Computed values

PBE gives the (010) surface of ZrTiNbN3 (space group Imm2) (4.4 Å film) a specific surface energy of 1.2 J m-2. PET-MAD-S 1.6 (machine-learned potential) gives the rhombohedral ZrNbC₂(112̄0) surface (space group R3̄m) (film thickness 9.7 Å) a specific surface energy of 3.4 J m-2. PBEsol predicts that the (110) surface of TiTaSi4 (space group F222) (4.1 Å film) has a specific surface energy of 2.2 J m-2. r2SCAN predicts that the monoclinic AgAlSSe(010) surface (space group Cc) (film thickness 8.2 Å) (remark: doubtful: it includes the strain energy of another functional's geometry) has a specific surface energy of 0.5 J m-2. PBE predicts that the trigonal HfTiVN₃(112̄0) surface (space group P3m1) (film thickness 7.7 Å) (remark: doubtful) has a specific surface energy of 2.3 J m-2. MACE-MPA-0+D3(BJ) (machine-learned potential) predicts that the monoclinic SnGe₂N₄(010) surface (space group P2₁/m) (film thickness 8.0 Å) has a specific surface energy of 1.7 J m-2. rVV10 predicts that the CuAl2-type Zr₂Ni(101) surface (film thickness 10.0 Å) (remark: doubtful: it includes the strain energy of another functional's geometry) has a specific surface energy of 1.9 J m-2. PBE gives the cubic CrFeCoSi(110) surface (space group F4̄3m) (film thickness 6.0 Å) (remark: doubtful) a specific surface energy of 2.3 J m-2.